Computed values

* ordered Sn0.5Ge0.5O2 (Cmmm, No. 65), (010) surface, 13.1 Å slab: GGA-PBEsol surface formation energy 1.11 J/m²
* TiTaV2O8 (P2/m, No. 10): r²SCAN (remark: doubtful: it includes the strain energy of another functional's geometry) enthalpy of mixing ΔH_mix from the P2/m end members TiV3O8 and TiTa3O8 -75.67 meV/atom
* silver subfluoride (Ag2F) (P-3m1, No. 164), neutral vacant silver site, 27-atom host supercell: GGA-PBEsol average outward breathing displacement of the defect's nearest neighbours 0.035 Å, displacement d_max of the most displaced host atom 0.071 Å
* Sc2Ge2S5 (P-3m1, No. 164), titanium dopant on a scandium site, 1/8 substitution: SevenNet-0 (machine-learned potential) (remark: doubtful: it includes the strain energy of another functional's geometry) substitution energy E_sub 1.51 eV
* MgZnSiGeO6 (R3, No. 146): LDA (remark: doubtful: it includes the strain energy of another functional's geometry) enthalpy of mixing ΔH_mix from the R3 end members MgZnGe2O6 and MgZnSi2O6 4.930 meV/atom
* TaWSi4 (Cmmm, No. 65): vdW-DF-C09 DOS near E_F (about ±0.2 eV) 0.231 states/eV per atom
* Ti2CuAl (Pmmm, No. 47), neutral copper-on-aluminum antisite, vs. pure elements, 32 atoms/cell: PET-OMat-S (machine-learned potential) defect formation energy 0.83 eV
* TiTaSi2 (R-3m, No. 166), (11-20) surface, 3.6 Å slab: GGA-PBE mean nearest-neighbour (NN) spacing 2.451 Å, z_max − z_min of the slab's atomic positions 2.388 Å, separation of the closest pair of atoms 2.448 Å